Simulation summary

1. Cs2Na2HfSe3S [P1]: r2SCAN calculated band gap E_g 3.20 eV
2. SiGe [P-6m2], at 6 GPa: M06-SX calculated band gap E_g 0.74 eV; vs expt.: Si0.5Ge0.5 (alloy, amorphous): optical gap 1.45 eV (film, hydrogenated a-Si,Ge:H, about 50 at.% Ge, glow discharge, Tauc plot)
3. RbAsF4 [C2]: HSE06 calculated band gap E_g 6.25 eV
4. tetragonal PbTiO3 [P4mm], +2.25% shear strain between [001] and [100]: HSE06 calculated band gap E_g 3.06 eV
5. monoclinic Fr4SeS5 [No. 8]: PBEsol+SOC calculated band gap E_g 1.15 eV
6. orthorhombic MnFe2Ga3 [No. 65]: PBEsol+SOC calculated band gap E_g 0.00 eV
7. HP1-SiS2 [P21/c], at 2 GPa: r2SCAN50 calculated band gap E_g 6.40 eV
8. rhombohedral HgGa4As4S [No. 160]: HSE06 calculated band gap E_g 1.13 eV
9. Ti2V2NiZn [I-4m2]: r2SCAN+rVV10 calculated band gap E_g 0.00 eV
10. cubic Cd6ZrO8 [No. 225]: r2SCAN+D3(BJ) calculated band gap E_g 0.79 eV
11. tetragonal TiZr2Zn3 [No. 123]: r2SCAN+rVV10 calculated band gap E_g 0.00 eV
12. triclinic BaSrC4 [No. 2]: evGW0@r2SCAN calculated band gap E_g 4.41 eV